Q: What does HSE06 on r2SCAN geometries give for a Ga atom (bonded to 4 O; 3.83 Å from the defect) at an O vacancy (charge +2; the missing O was bonded to 1 In and 2 Ga; nearest metals Ga at 2.2 Å, In at 2.5 Å, Ga at 2.7 Å, Ga at 3.2 Å and In at 3.7 Å) in amorphous phase of InGaZnO4 (3 K/ps quench) (remark: such values missed their lab check; a learned potential made the glass; includes a lasting rearrangement of the glass)?
A: The ⁷¹Ga quadrupolar coupling constant C_Q is -24.6 MHz.

Q: What does ωB97M-V//ωB97X-D3(BJ) give for gaseous IrBr(CO)2 (name: bromodicarbonyliridium)?
A: The RMS radius of the excess-electron orbital in the relaxed anion is 2.0 Å.

Q: What does HSE06 ΔSCF give for an O atom (bonded to 4 Al at 1.75 to 2.05 Å; 4.6 Å into the amorphous Al2O3 from the interface) in a stack of amorphous-Al2O3/bixbyite-In2O3(001) stack (remark: atoms' shifts narrowly missed their lab check; one small model of the interface; includes this model's interface dipole)?
A: The core-level O 1s binding-energy shift (relative to the mean line inside the bixbyite In2O3) is 1.32 eV.

Task: estimate the r2SCAN+rVV10 result for a substrate-free HfO2 film 6 cation layers thick, cut parallel to the (-111) plane of the monoclinic P21/c crystal (bare, doped with 1 Nb for Hf and 1 N for O per 44 Å² cell, dopants in the middle layers) (remark: not checked against measurements).
Answer: shortest Nb–N distance 1.96 Å and mean bond-vector change far from the dopant atoms 0.01 Å

Task: estimate the r2SCAN ΔSCF result for a Sn substitutional on Zn neighboring a Mg substitutional on Zn in B4 zinc(II) oxide (charge +2, atom: O with 1 Sn at 1.98 Å, 1 Mg at 2.03 Å and 2 Zn at 2.08 to 2.09 Å, 2.0 Å from the defect) (remark: such values missed their lab check).
Answer: change in oxygen 1s binding energy from its perfect-crystal value 1.82 eV, initial-state O 1s binding-energy shift with respect to the pristine crystal 1.81 eV and final-state contribution to the O 1s core-level shift relative to the perfect crystal 0.01 eV

Task: estimate the r2SCAN+rVV10//rev-vdW-DF2 result for CN(ads) on Ni(111) (supercell area of 0.85 nm²) (remark: not checked against measurements; the surface itself rearranges; at best metastable in rev-vdW-DF2).
Answer: E_f/adsorbate (mean) at 10.6 per nm², gas references CH4, NH3 and H2 3.09 eV

Task: estimate the r2SCAN+rVV10 result for a single Mo adatom on one layer of pseudomorphic Au on W(110) (remark: the added element's arrangement is assumed).
Answer: nearest-neighbour distance to Au at the saddle point for the most facile hop 2.70 Å, adatom height at the transition state of the easiest hop, relative to the clean surface's outermost atom 2.24 Å, net Bader charge at the saddle point of the lowest-energy hopping path 0.58 e and magnitude of the adatom's Hirshfeld spin moment at the transition state of the lowest-barrier hop 4.34 μ_B

Task: estimate the r2SCAN+rVV10 result for one nickel atom on an unsupported 1H-MoS2 monolayer with two neighbouring sulfur vacancies on the upper side (at the saddle point for penetration through the sheet) (remark: the top is a crossing of two electronic states).
Answer: height above the mid-plane of the sheet -0.72 Å, Bader charge of Ni 0.24 e, Hirshfeld spin moment of Ni 0.38 μ_B, total magnetisation 2 μ_B, shortest nickel–sulfur distance 2.12 Å and shortest nickel–molybdenum distance 2.42 Å

Q: What does optB88-vdW//r2SCAN+rVV10 give for the reaction Ru(PhEt)(Et-chd) → Ru(PhEt)* + Et-chd (Ru(PhEt)(Et-chd) = (1-ethyl-1,4-cyclohexadiene)(ethylbenzene)ruthenium) at a full inhibitor layer of acetylacetone (enol) (bound by Hacac + NH2* → C5H7O2* + NH3; 3.4 per nm²), less one molecule per cell, on amorphous Si3N4 with 4.3 NH2 and 4.3 NH per nm² (1.16 nm² cell) (remark: not checked against measurements; its edge-sharing tetrahedra may be unusually reactive; one patch of a glass that a learned potential made; the slab has a lower form)?
A: The E(separated products) − E(separated reactants) is 1.98 eV.

Task: estimate the harmonic transition-state theory on rev-vdW-DF2 result for H loss from adsorbed MoO2(NH2)Br to give MoO2(NH)Br* and H* on β-Mo2N(001) with Mo/N termination (remark: this method missed its lab check on barriers; the program warned about an electronic state).
Answer: log10 of the backward rate constant in site⁻¹ s⁻¹ at 300 °C and unit coverages 3.1

Task: estimate the HSE result for Cr_W point defect in suspended monolayer 2H-WS2 (remark: a hybrid suits the metal reservoir poorly; not checked against measurements).
Answer: formation energy of the neutral defect, referenced to bcc Cr and bcc W 1.64 eV

Q: What does r²SCAN give for the bound H–vacancy pair, with the vacancy on the V site, in vanadium mononitride [No. 187] (hydrogen with 1 N in its first coordination shell) (remark: not checked against measurements)?
A: The interstitial H–vacancy binding energy without zero-point correction (positive = attractive) is 0.52 eV and the binding energy Eb between the vacancy and the H interstitial (zero-point vibrations included, positive if binding is favourable) is 0.53 eV.

Q: What does LAK on r2SCAN geometries give for an O atom (bonded to 1 In and 2 Ga; to 1 In, 2 Ga and 1 Zn without the defect; 2.62 Å from the defect) at an O vacancy (charge +2; the missing O was bonded to 2 In and 1 Ga; nearest metals In at 2.4 Å, Ga at 2.6 Å, Ga at 2.8 Å, In at 3.0 Å and Ga at 3.2 Å) in a-InGaZnO (In:Ga:Zn = 1:2:1) (remark: such values missed their lab check; a learned potential made the glass)?
A: The ¹⁷O QCC (C_Q) is 4.00 MHz.

Q: What does HSE06-D3//r2SCAN+rVV10 give for Br atom adsorbed on the amorphous HfO2 surface at 6.7 OH/nm² (areal density of adsorbates: 0.84 nm⁻²) (remark: not checked against measurements; the gap nearly closes, so it's sensitive to the cell and method; one small patch, and a learned potential made the glass)?
A: The E_slab+ads − E_slab − E_ads,free is -1.00 eV and the ΔE_ads relative to ½ Br2(g) is 0.16 eV.

Q: What does GGA-PBEsol give for Ti-site-substituted BaTiO3 in the perovskite structure (2 Sn per 8 f.u.) (one quasi-random cell, stress-free, space group Cm, pseudocubic axes a ≤ b ≤ c, single domain at 0 K and fixed strain) (remark: the same calculation in r2SCAN+rVV10 missed its lab check; the cell is polar, so this may be a frozen ferroelectric's response)?
A: The effective dielectric constant along the b axis over a ±1 MV/cm field range is 49.7, the field-induced polarization at 1 MV/cm along the b axis, for the stiffer field polarity is 3.36 μC/cm2, the stored energy density at 1 MV/cm along the b axis for the stiffer field polarity is 1.62 J/cm³, the induced polarisation along the b axis at 1 MV/cm (softer polarity) is 5.26 μC/cm2 and the stored energy density at 1 MV/cm along the b axis for the softer field polarity is 3.03 J/cm³.

Q: What does HSE give for Sb on C's site in 3C-SiC [F-43m] (remark: a further charge may be stable; this method missed its lab check)?
A: The most positive thermodynamically stable charge state is 1 e and the lower limit of the stable charge states is 0.00 e.

Task: estimate the PBEsol ΔSCF on r2SCAN+rVV10 geometries result for a surface Al atom (bonded to 6 Ru and 4 Al, and to B of the adsorbate; level with the adsorbate-free surface's top heavy atom) beside intact adsorbed BH3 on bare RuAl(110) (coverage 1.00 per nm²) (remark: its lab check passed, but had no case like this; partly dissociated, with a bond stretched by over 18%).
Answer: aluminum 2p3/2 core-electron binding energy shift (ΔCEBE) from the same level in the substrate 0.31 eV

Task: estimate the B2GP-PLYP-D3(BJ)//ωB97X-D3(BJ) result for the gas-phase ion-pair formation e⁻ + GaH2(OEt) → GaH(OEt)⁺ + H⁻ + e⁻ (remark: not checked against measurements).
Answer: 0 K thermochemical threshold energy 9.65 eV

Q: What does r²SCAN give for B at an interstitial site in wurtzite gallium(III) nitride (in the lowest-energy configuration along its migration path) (remark: a rival form or path lies close; not checked against measurements)?
A: The defect relaxation volume in charge state +1 at EF = E_VBM is 14.2 Å^3 and the relaxation volume at charge +1, Fermi level at the bottom of the conduction band is 19.9 Å^3.

Task: estimate the optB88-vdW//r2SCAN+rVV10 result for the reaction O-H* + Ru(dmbd)(CO)3 → O-Ru(CO)3(dmbd·H)* (Ru(dmbd)(CO)3 = tricarbonyl(2,3-dimethylbutadiene)ruthenium) at a full inhibitor layer of acetic acid (bound by AcOH + OH* → C2H3O2* + H2O; 3.4 per nm²), less one molecule per cell, on amorphous SiO2 with 4.1 OH per nm² (1.45 nm² cell) (remark: not checked against measurements; one patch of a glass that a learned potential made; the slab has a lower form).
Answer: apparent barrier (transition state vs. separated reactants) 0.36 eV, energy barrier with respect to the adsorbed state 1.33 eV and reaction energy before product desorption, relative to the separated reactants -0.71 eV

Task: estimate the r²SCAN result for a hydroxyl's O at interstitial H (charge +1) in amorphous In-Ga-Zn oxide (In:Ga:Zn = 1:1:2) (remark: such values missed their lab check; a learned potential made the glass; some sites include a lasting rearrangement of the glass).
Answer: average magnitude of C_Q = e²qQ/h for ¹⁷O across 23 sites 5.66 MHz, smallest magnitude of C_Q = e²qQ/h for ¹⁷O among 23 sites 2.66 MHz, largest absolute ¹⁷O quadrupole coupling constant C_Q among 23 sites 7.65 MHz, 1σ spread in the magnitude of C_Q(¹⁷O) across 23 sites 1.22 MHz, mean magnitude of the ¹⁷O quadrupolar coupling constant C_Q over the 4 sites coordinated by 1 Ga and 1 Zn 6.08 MHz and mean magnitude of the ¹⁷O quadrupolar coupling constant C_Q over the 5 sites coordinated by 2 In and 1 Zn 5.28 MHz

Q: What does scalar-relativistic LDA give for the isolated neutral Pd–Cs diatomic system (lowest state found, E(AB) − E(A) − E(B)) (remark: not checked against measurements)?
A: The pair potential V(r) at r = 1.4 Å is 42.02 eV, the pair potential V(r) at r = 1.5 Å is 25.84 eV, the pair potential V(r) at r = 1.6 Å is 15.34 eV, the pair potential V(r) at r = 1.8 Å is 4.129 eV, the pair potential V(r) at r = 2 Å is -0.377 eV and the pair potential V(r) at r = 2.2 Å is -1.985 eV.

Q: What does HSE give for a near-interfacial germanium vacancy in a SiO2/Si0.75Ge0.25 heterostructure ((001) orientation, Si0.75Ge0.25 strained to match Si) (6.3 Å into Si0.75Ge0.25 from interface no. 1, site having 1 Ge and 3 Si atoms as bonding partners) (remark: one site in one model)?
A: The spin-only total magnetic moment of the supercell, charge state +1 is 1 μ_B, the shortest Si–Ge separation across the vacancy, charge state +1 is 3.00 Å and the largest local magnetic moment by Hirshfeld analysis, on Si, charge state +1 is 0.45 μ_B.

Task: estimate the ωB97M-V/SMD//B3LYP-D4 result for the first transition state in the aqueous cleavage of the Si-O bond of Si(OH)-O at a corner of the prism Si6O9, on the edge between its two triangles, whose other corners bear H (a cluster model of SiO2) by HF with H3O⁺ (3 further explicit waters, etchant at 1 mol/L, its parts already together, associative path; at this point: Si-F forms and H transfer).
Answer: Si(central)–O(leaving) Wiberg index 0.69, central Si atomic charge (IAO) 1.90 e, IAO charge on the leaving O -1.00 e and Wiberg bond order of the Si–F bond being formed 0.22

Q: What does scalar-relativistic ωB97M-V give for the isolated neutral Sr–La diatomic system (lowest state found, E(AB) − E(A) − E(B)) (remark: not checked against measurements)?
A: The pair potential V(r) at r = 0.35 Å is 8261.1 eV, the pair potential V(r) at r = 0.4 Å is 5650.2 eV, the pair potential V(r) at r = 0.45 Å is 4040.5 eV, the pair potential V(r) at r = 0.5 Å is 2994.8 eV, the pair potential V(r) at r = 0.6 Å is 1729.2 eV and the pair potential V(r) at r = 0.7 Å is 1013.8 eV.

Task: estimate the HSE06 (partly with r2SCAN force constants) + T-matrix and Boltzmann transport result for a Si substitutional on Al in wurtzite aluminium nitride [No. 186] (N_defect = 1e20 cm^-3, charge state +1, free-carrier scattering omitted) (remark: the same calculation in r2SCAN missed its lab check on dopants that give free carriers; the defect's scattering is probably a little low).
Answer: mean phonon scattering rate at 2 THz due solely to defect-induced IFC changes 0.023 ns⁻¹, mean phonon scattering rate at 3 THz due solely to defect-induced IFC changes 0.14 ns⁻¹, mean phonon scattering rate at 4 THz due solely to defect-induced IFC changes 0.51 ns⁻¹, mean phonon scattering rate at 6 THz due solely to defect-induced IFC changes 3.7 ns⁻¹, mean phonon scattering rate at 8 THz due solely to defect-induced IFC changes 23 ns⁻¹ and mean phonon scattering rate at 12 THz due solely to defect-induced IFC changes 23 ns⁻¹

Q: What does HSE06 on r2SCAN geometries give for an O atom (bonded to 4 In; 3.45 Å from the defect) at interstitial H (charge -1; as H on metal; nearest metals In at 1.9 Å, In at 2.2 Å, In at 2.5 Å, In at 3.4 Å and In at 3.6 Å) in a-InGaZnO (In:Ga:Zn = 10:1:1) (remark: such values missed their lab check; a learned potential made the glass; usually not the lowest form at this charge; includes a lasting rearrangement of the glass)?
A: The ¹⁷O QCC (C_Q) is 1.12 MHz.

Task: estimate the RPBE//rev-vdW-DF2 result for the reaction (Cp)* → cyclo[CCHCHCHCH]* + H* on Ni/Si-terminated NiSi(111) precovered with 13.0 Si per nm² (1.16 nm² cell).
Answer: energy barrier for the surface reaction from the adsorbed initial state 1.12 eV, reverse activation barrier from the separately adsorbed products 1.31 eV and transition-state energy relative to that on the clean surface, both referenced to the gas phase 0.20 eV

Q: What does r2SCAN+rVV10 give for a gain peak (mostly the umbrella of CH3 bonded to C) in the infrared difference spectrum (after less before, reacting groups only, field normal to the surface, 20 cm-1 line width) of the step Si-H* + Hf(NEtMe)4 → Si-NEtMe* + HfH(NEtMe)3 on H/Si(100)-(2×1) at 1 ML coverage (one H on each dimerized Si) (1.2 nm² surface cell) (remark: not checked against measurements; this method's intensities are noisy on Si and Ge, and weak ones by twofold or more; the product may have lower forms)?
A: The integrated absorption intensity A gained per cell, as for one IR line of equal height is 16 km/mol.

Task: estimate the HSE06 ΔSCF on r2SCAN geometries result for an O atom (of a hydroxyl; neighbours Ga at 1.89 Å (which has 4 O), Zn at 1.99 Å (4 O), Zn at 2.12 Å (5 O); H at 0.981 Å; 0.98 Å from the defect) at interstitial H (charge -1; as a hydroxyl; nearest metals Ga at 2.3 Å, Zn at 2.4 Å, Zn at 2.5 Å, Zn at 2.6 Å and Zn at 2.6 Å) in a-InGaZnO (In:Ga:Zn = 1:3:6) (remark: a learned potential made the glass; metals trap two of the electrons, and in HSE06 such forms are almost never as stable as charge +1; includes a lasting rearrangement of the glass; without the cell's charged background, about 0.2 eV higher per unit of positive charge).
Answer: XPS chemical shift ΔEb of the O 1s level relative to its mean in the defect-free film 1.77 eV

Q: What does PBEsol + Boltzmann transport with electron-phonon scattering give for beta-molybdenum digermanide [No. 139] (remark: the same calculation in r2SCAN missed its lab check on Hall coefficients for a constant mean free path)?
A: The 295 K ordinary Hall coeff. (low field, B along a, − for electrons, + for holes) is -6.25 ×10⁻¹⁰ m³/C, the RH (ordinary, B → 0, B ∥ c, T = 295 K, negative if electron-like) is 32.3 ×10⁻¹⁰ m³/C, the orientationally averaged weak-field ordinary Hall coefficient at 295 K is 6.59 ×10⁻¹⁰ m³/C and the phonon-limited μH at 295 K (from directional averages) is 20 cm²/Vs.

Task: estimate the r2SCAN+rVV10 result for rock salt GaN with Sc on 20.8% of the cation sites (stress-free, one quasi-random Ga38Sc10N48 cell).
Answer: volume/cation 19.55 Å^3